Computed values

## tetragonal Zn₅CuNi₂ [I4/mmm]
r2SCAN results
avg. Bader charge (Ni): -0.26 e
avg. Bader charge (Cu): -0.14 e
avg. Bader charge (Zn): 0.13 e

## Fe3Co4Zn [P4/mmm]
r2SCAN results
avg. Bader charge (Fe): 0.27 e
avg. Bader charge (Co): -0.24 e
avg. Bader charge (Zn): 0.12 e

## tetragonal NbLaO₄ [I4₁/a]
r2SCAN results
avg. Bader charge (La): 2.26 e
avg. Bader charge (Nb): 2.75 e
avg. Bader charge (O): -1.25 e

## triclinic FeN₄H₁₀S₂O₈ [P1̄]
r2SCAN+U+rVV10 results
avg. Bader charge (Fe): 1.53 e
avg. Bader charge (N): -0.80 e
avg. Bader charge (H): 0.50 e
avg. Bader charge (S): 4.07 e
avg. Bader charge (O): -1.43 e

## orthorhombic Ni₂Sc₆Si [Immm]
r2SCAN results
avg. Bader charge (Sc): 1.14 e
avg. Bader charge (Ni): -2.20 e
avg. Bader charge (Si): -2.45 e

## rhombohedral RhNa₂TeO₆ [R3]
r2SCAN results
avg. Bader charge (Na): 0.89 e
avg. Bader charge (Rh): 1.64 e
avg. Bader charge (Te): 3.32 e
avg. Bader charge (O): -1.12 e

## monoclinic C₈H₄N₂O₂ [P2₁/c]
r2SCAN+rVV10 results
avg. Bader charge (C): 0.53 e
avg. Bader charge (H): 0.16 e
avg. Bader charge (O): -1.15 e
avg. Bader charge (N): -1.27 e

## orthorhombic CrVTi [Amm2]
r2SCAN results
avg. Bader charge (Ti): 1.16 e
avg. Bader charge (V): -0.28 e
avg. Bader charge (Cr): -0.88 e

## cubic Al₁₂Ti₁₇ [I4̄3m]
r2SCAN results
avg. Bader charge (Ti): 0.70 e
avg. Bader charge (Al): -0.99 e

## Rb3Cd2MnF9 [P-3m1]
r2SCAN+U results
avg. Bader charge (Rb): 0.91 e
avg. Bader charge (Cd): 1.49 e
avg. Bader charge (Mn): 1.65 e
avg. Bader charge (F): -0.82 e

## monoclinic PuK₅O₅ [C2/c]
r2SCAN+U results
avg. Bader charge (K): 0.81 e
avg. Bader charge (Pu): 2.36 e
avg. Bader charge (O): -1.28 e

## monoclinic NpAg₂Rb₂Te₄ [C2/m]
r2SCAN+rVV10 results
avg. Bader charge (Rb): 0.78 e
avg. Bader charge (Ag): 0.09 e
avg. Bader charge (Np): 1.71 e
avg. Bader charge (Te): -0.86 e

## HfV6P4 [P-6m2]
r2SCAN results
avg. Bader charge (Hf): 1.58 e
avg. Bader charge (V): 0.88 e
avg. Bader charge (P): -1.71 e

## triclinic La₂SiO₇C [P1̄]
r2SCAN results
avg. Bader charge (La): 2.28 e
avg. Bader charge (Si): 3.30 e
avg. Bader charge (C): 2.40 e
avg. Bader charge (O): -1.46 e

## rhombohedral Ni₄BaAs₂ [R3̄m]
r2SCAN results
avg. Bader charge (Ba): 1.19 e
avg. Bader charge (Ni): 0.01 e
avg. Bader charge (As): -0.62 e

## CdCl2-type NiCl₂ [R3̄m]
r2SCAN+U+rVV10 results
avg. Bader charge (Ni): 1.16 e
avg. Bader charge (Cl): -0.58 e

## cubic K₂TeBr₆
r2SCAN+rVV10 results
avg. Bader charge (K): 0.89 e
avg. Bader charge (Te): 1.43 e
avg. Bader charge (Br): -0.54 e

## tetragonal Ni₄LaAs₃ [P4/mmm]
r2SCAN results
avg. Bader charge (La): 1.55 e
avg. Bader charge (Ni): 0.07 e
avg. Bader charge (As): -0.61 e

## hexagonal Zn₄Ni₃ [P6₃/m]
r2SCAN results
avg. Bader charge (Ni): -0.22 e
avg. Bader charge (Zn): 0.16 e

## orthorhombic Ir₂TcW [Cmcm]
r2SCAN results
avg. Bader charge (W): 1.10 e
avg. Bader charge (Tc): 0.35 e
avg. Bader charge (Ir): -0.73 e

## Ba2Ga3Ge [Fmmm]
r2SCAN results
avg. Bader charge (Ba): 1.23 e
avg. Bader charge (Ga): -0.49 e
avg. Bader charge (Ge): -1.00 e

## monoclinic AuBaSb₃ [P2₁/m]
r2SCAN+rVV10 results
avg. Bader charge (Ba): 1.32 e
avg. Bader charge (Au): -0.75 e
avg. Bader charge (Sb): -0.19 e

## orthorhombic Ru₅MnTi₆ [Immm]
r2SCAN results
avg. Bader charge (Ti): 1.40 e
avg. Bader charge (Mn): -0.79 e
avg. Bader charge (Ru): -1.52 e

## La2PdPt3Si4 [P-4m2]
r2SCAN results
avg. Bader charge (La): 1.62 e
avg. Bader charge (Pd): -0.69 e
avg. Bader charge (Pt): -1.70 e
avg. Bader charge (Si): 0.64 e